DFT results

Crystal; Symmetry; Case; Functional; Lattice strain perpendicular to the (001) planes [%]
YFe4Al8; I4/mmm; -0.8% biaxial strain in the (001) plane; DFT (PBEsol); 0.328